DFT results

Crystal	Symmetry	System	Functional	Remark	Result
gaseous BH3(PH3)	-	name: trihydrido(phosphine)boron	ωB97M-V//ωB97X-D3(BJ)	-	change in the cation's energy on relaxing from the neutral's geometry -1.60 eV
amorphous In-Ga-Zn oxide (In:Ga:Zn = 1:2:1)	-	O atom (bonded to 1 In, 1 Ga and 1 Zn; 2.72 Å from the defect) at interstitial H (charge -1; as H on metal; nearest metals Zn at 1.7 Å, In at 2.0 Å, In at 2.6 Å, Zn at 3.0 Å and Ga at 3.1 Å)	LAK on r2SCAN geometries	such values missed their lab check; a learned potential made the glass; usually not the lowest form at this charge	quadrupole coupling C_Q of ¹⁷O 4.99 MHz
amorphous indium-zinc oxide (1:2 In:Zn)	-	Zn atom (neighbours O at 1.89, 1.93 and 1.97 Å; nearest metal Zn at 2.81 Å; 2.72 Å from the defect) at an O vacancy (charge +2; the missing O was bonded to 1 In and 3 Zn; nearest metals Zn at 2.0 Å, Zn at 2.2 Å, In at 2.4 Å, Zn at 2.7 Å and Zn at 3.3 Å)	r2SCAN	not checked against measurements; a learned potential made the glass; includes a lasting rearrangement of the glass; without the cell's charged background, about 0.2 eV higher per unit of positive charge; with the core hole its sign may differ	initial-state Zn 1s binding-energy shift (relative to its element's mean in the defect-free film) 0.84 eV; initial-state Zn 1s binding-energy shift (relative to the same atom without the defect) 0.80 eV
a-In–Ga–Zn–O with cation ratio In:Ga:Zn = 2:1:3	-	O vacancy (charge +1; the missing O was bonded to 1 In, 1 Ga and 1 Zn; nearest metals Ga at 2.0 Å, Zn at 2.2 Å, In at 2.3 Å, In at 2.9 Å and Zn at 3.2 Å)	HSE06	not checked against measurements; a learned potential made the glass	energy relative to the mean of the two neighbouring charge states (positive if this form is never stable) 1.27 eV
4H-SiC	P63mc	nitrogen atom occupying a carbon lattice site, 4H polytype, charge +1, C3v symmetry	r2SCAN	-	mean distance from N to 4 Si neighbours (for the defect's N) 1.910 Å; net spin moment 0 μB
gas-phase dissociative electron attachment e⁻ + RhCp(CO)(PMe3) → Rh(CO)(PMe3) + Cp⁻	-	-	PBE0-D3(BJ)//ωB97X-D3(BJ)	not checked against measurements	thermochemical threshold energy at 0 K 1.95 eV
aqueous cleavage of the Si-O bond of SiH(OSiH3)2-OSiH3 (a cluster model of hydrogen silsesquioxane) by water (helped by H3PO4)	-	3 further explicit waters, etchant at 1 mol/L, associative path	PBE0-D3(BJ)/SMD//B3LYP-D4	this method missed its lab check	Gibbs energy barrier at 25 °C (largest rise from the reactants or any minimum reached first) 74.4 kJ/mol; log10 of the Eyring rate per bond in s⁻¹ (25 °C, 1 mol/L of etchant) -0.2
TiCl4 on the clean bixbyite In2O3(111) surface	-	coverage 0.56 per nm², intact	r2SCAN+rVV10	partly dissociated, with a bond stretched by over 18%; at best metastable, as a reacted form is lower in r2SCAN+rVV10; a bond of the surface opens	deformation energy of the surface 2.24 eV; deformation energy of the adsorbate 3.35 eV; interaction energy of the deformed adsorbate and surface -8.09 eV; nonlocal dispersion term of the adsorption energy -0.50 eV; zero-point energy change on adsorption 0.03 eV; highest harmonic wavenumber of the adsorbate 753 cm-1
Cu	Fm-3m	Mn on Cu's site at the extrinsic stacking fault on (111)	PBEsol on r2SCAN geometries	not checked against measurements	segregation energy (on the site nearest the fault plane, negative if bound) -0.012 eV
clean ruthenium (0001) versus OH-terminated amorphous SiO2 (4.1 OH/nm²)	-	initial uptake of tricarbonyl(trimethylenemethane)ruthenium after the inhibitor 3-hexyne (100 Pa; a full layer wherever it stays), precursor at 10 Pa	transition-state theory on rev-vdW-DF2//r2SCAN+rVV10 (no better than guessing on published processes)	this method missed its lab check on sticking probabilities; first steps on ideal surfaces, not a film's selectivity; one patch of a glass that a learned potential made; the limits are for a further step that takes 1 s or no time; the reference surface relaxed to a lower form; the slab has a lower form; this approach missed its lab check on selectivity; uptake on Ru(0001) is rough	lower limit of log10 of the uptake rate on Ru(0001) over that on SiO2 (250 °C) -13.4; lower limit of log10 of the uptake rate on Ru(0001) over that on SiO2 (350 °C) -11.2; upper limit of log10 of the uptake rate on Ru(0001) over that on SiO2 (250 °C) -11.0; upper limit of log10 of the uptake rate on Ru(0001) over that on SiO2 (350 °C) -7.1
reaction Mo((CH3)3CN)(N(CH3)2)2* → Mo(N(CH3)2)2* + (CH3)3CN* on Si-terminated tetragonal MoSi2(112)	-	-	optB88-vdW//rev-vdW-DF2	this method puts whole depositions too far uphill	reaction energy (each species adsorbed separately) -0.78 eV
AlN	-	bismuth atom occupying an aluminum lattice site	r2SCAN with HSE06 band edges	-	zero phonon line (electron capture at charge +1) 2.95 eV; relaxation energy (electron capture at charge +1) 0.66 eV; mean phonon energy (electron capture at charge +1) 84 meV; lower bound on the Huang Rhys factor (electron capture at charge +1) 7.8; classical barrier to nonradiative capture (electron capture at charge +1) 2.01 eV; emission width at 300 K (electron capture at charge +1) 0.57 eV
a rearranged form of α-cristobalite SiO2(101) with NH2, after replacing 0.6 NH2 per nm² by Cl	-	1.63 nm² cell	r2SCAN+rVV10	the surface is metastable, as it has a lower form	number of broken back bonds in the cell 0.0
B at the Σ3 (111) symmetric tilt boundary about [1-10] in bcc W	-	1.44 solute atoms per nm²	PBEsol	the same calculation in r2SCAN missed its lab check	segregation energy from its most stable site in bulk W (negative if bound) (most stable site) -3.51 eV
diamond cubic Si	Fd-3m	interstitial Hf, charge +1, spin 3/2, about Td symmetry	PBEsol on HSE06 geometries	-	net spin on all the Hf atoms 0.50 electrons; net spin on all the Si atoms 2.50 electrons
polar orthorhombic (Pca21) ZrO2 with Sm on 18.8% of the cation sites and compensating vacancies on 4.69% of the O sites	-	stress-free, one quasi-random Zr26Sm6O61 cell	r2SCAN	the polar phase is strongly distorted; linear only in small fields	mean static permittivity (at fixed strain) 30.9; static permittivity along the long axis a (at fixed strain) 23.3; static permittivity along b (at fixed strain) 29.5; static permittivity along the polar axis c (at fixed strain) 40.1
hydroxylated α-Al2O3(0001), with 15.3 bridging OH per nm²	-	surface Al atom (bonded to 5 O; 1.3 Å below the adsorbate-free surface's top heavy atom) beside the adsorbed product of the step OH* + CF3COOH → O2CCF3* + H2O, coverage 0.73 per nm²	PBEsol ΔSCF on r2SCAN+rVV10 geometries	its lab check passed, but had no case like this; its calibration, in a metal, may not carry over; the product may have lower forms	core-level Al 2p3/2 binding energy (from the vacuum level of the adsorbate-free surface, calibrated to one measured line) 77.68 eV
amorphous indium-zinc oxide (1:5 In:Zn)	-	hydroxyl's O at interstitial H (charge -1; with two electrons trapped on metals)	r2SCAN ΔSCF	a learned potential made the glass; most sites may ionize in a larger cell; some sites include a lasting rearrangement of the glass; most sites are probably less stable than at charge +1	scatter (1σ) of the core-level O 1s binding-energy shift (over 8 sites) 0.45 eV
Gd-doped antipolar orthorhombic Pbca ZrO2 with 6.25% Gd on the cation sites and 1.56% charge-compensating O vacancies on the O sites	-	stress-free, one quasi-random Zr30Gd2O63 cell	r2SCAN+rVV10	not checked against measurements	energy relative to the polar Pca21 phase -8.2 meV per formula unit
gas-phase ion-pair formation e⁻ + CuCl(CNMe) → CuCl⁻ + CNMe⁺ + e⁻	-	CNMe: methyl isocyanide	ωB97M-V//ωB97X-D3(BJ)	not checked against measurements	thermochemical threshold energy at 0 K 12.28 eV
NCCN/Rh(211)	-	-	rev-vdW-DF2	-	net Bader charge on the adsorbate -1.02 e; work function change on adsorption (one adsorbate per 1.07 nm²) 0.24 eV; highest harmonic wavenumber of the adsorbate 1506 cm-1
GaAs	-	vacancy–vacancy defect pair (V_{As}–V_{Ga}), charge -1, spin 1/2, about Cs symmetry, nucleus: Ga with 4 As at 2.46 Å, 4.03 Å from the atom with the most spin, mean of 2 alike	DD-PBE0 on HSE06 geometries	this charge is never the stable one	net spin on the atom (in its Voronoi cell) 0.018 electrons
wurtzite-type CoO(0001) surface with a bridging OH coverage of 5.7 nm⁻² (model of the native oxide of Co)	-	reaction [C4H9S]* + Hf(NMe2)4 → NMe2* + [C4H9S]Hf(NMe2)3 (Hf(NMe2)4 = tetrakis(dimethylamido)hafnium) at a full inhibitor layer of butanethiol (bound by BuSH + OH* → C4H9S* + H2O; 5.7 per nm²), less one molecule per cell,, 1.40 nm² cell, gas at 10 Pa	transition-state theory on r2SCAN+rVV10	not checked against measurements; from a constrained structure, not a true saddle; the final products' energy is unknown; with estimated vibrations	log10 of the net rate per site in s⁻¹, ignoring competing reactions (150 °C) -54.9; log10 of the net rate per site in s⁻¹, ignoring competing reactions (250 °C) -45.5; log10 of the net rate per site in s⁻¹, ignoring competing reactions (350 °C) -39.0
perovskite LaAlO3	-	(111) film at -2% biaxial strain, space group C2/m, pseudocubic axes a ≤ b ≤ c, single domain at 0 K and fixed strain	LDA	not checked against measurements	mean static permittivity 22.6; static permittivity normal to the film 24.1; static permittivity along a 22.6; static permittivity along b 22.7; static permittivity along c 22.6
isolated neutral Y–Os atom pair	-	lowest electronic state found, relative to the separate atoms	scalar-relativistic LDA	not checked against measurements; lacks spin-orbit coupling, which matters here	interaction energy (1.8 Å apart) -3.561 eV; interaction energy (2 Å apart) -5.686 eV
amorphous indium-gallium oxide (1:1 In:Ga)	-	O atom (bonded to 1 In and 2 Ga; 3.38 Å from the defect) at interstitial H (charge +1; as a hydroxyl; nearest metals Ga at 2.5 Å, Ga at 2.6 Å, In at 2.7 Å, In at 3.0 Å and In at 3.0 Å)	r2SCAN	such values missed their lab check; a learned potential made the glass	quadrupole coupling C_Q of ¹⁷O 4.89 MHz; field-gradient asymmetry η 0.23
NiAl	Pm-3m	neutral aluminum-site vacancy, reconstructed, with one Ni atom moved from its own site to a site of Al, removed Al referred to the pure element	r2SCAN+rVV10 on rescaled r2SCAN geometries	not checked against measurements	defect formation energy 2.35 eV
t-phase Hf0.5Zr0.5O2 (space group P42/nmc) with 6.25 cation% Y and 6.25 cation% Ta	-	clamped to the polar phase's (001) plane at 0% biaxial strain, in its own lowest orientation, one quasi-random Hf14Zr14Y2Ta2O64 cell	r2SCAN+rVV10	-	mean Born effective charge of Y 4.00 e; mean Born effective charge of Hf 5.30 e; mean Born effective charge of Zr 5.40 e; mean Born effective charge of Ta 6.16 e; mean Born effective charge of O -2.66 e
a-In–Ga–Zn–O with cation ratio In:Ga:Zn = 5:1:6	-	O atom (bonded to 3 In and 1 Zn; 3.83 Å from the defect) at an O vacancy holding one H (charge -1; as H on metal; the missing O was bonded to 4 In; nearest metals In at 1.7 Å, In at 2.2 Å, In at 2.3 Å, In at 2.6 Å and In at 3.7 Å)	r2SCAN	not checked against measurements; a learned potential made the glass; it may ionize in a larger cell; metals trap two of the electrons, and in HSE06 such forms are almost never as stable as charge +1; without the cell's charged background, about 0.2 eV higher per unit of positive charge; with the core hole its sign may differ	initial-state O 1s binding-energy shift (relative to its element's mean in the defect-free film) 0.50 eV; initial-state O 1s binding-energy shift (relative to the same atom without the defect) -0.10 eV
amorphous In-Ga-Zn oxide (In:Ga:Zn = 2:2:1)	-	O atom (bonded to 1 In, 2 Ga and 1 Zn; to 2 In and 2 Ga without the defect; 3.26 Å from the defect) at interstitial H (charge -1; as a hydroxyl; nearest metals Zn at 2.5 Å, In at 2.6 Å, In at 2.6 Å, Zn at 2.9 Å and Ga at 3.0 Å)	HSE06 on r2SCAN geometries	such values missed their lab check; a learned potential made the glass; metals trap two of the electrons, and in HSE06 such forms are almost never as stable as charge +1; includes a lasting rearrangement of the glass	quadrupole coupling C_Q of ¹⁷O -3.04 MHz
polar Pca2₁ HfO2 containing Sm on 6.25% of cation sites together with compensating O-site vacancies on 1.56% of O sites	-	stress-free, one quasi-random Hf30Sm2O63 cell, uniform polarization reversal through the tetragonal structure	r2SCAN+rVV10	this method missed its lab check; the tetragonal structure is distorted; real films switch at far lower fields	intrinsic coercive field from the path's steepest slope (forward) 15.8 MV/cm; intrinsic coercive field from the path's steepest slope (backward) 11.2 MV/cm
clean a-HfO2	-	etch step SF4(g) → 2 F (each on 1 Hf) + SF2 (on 1 O) (SF4 breaking its S-F bond), 1.19 nm² cell	RPBE//r2SCAN+rVV10	not checked against measurements; one patch of a glass that a learned potential made	reaction energy (from the separated reactants to the product) -2.92 eV